DFT results

- tetragonal BaSrO<sub>2</sub> (P4/mmm): r²SCAN calculated bandgap 2.62 eV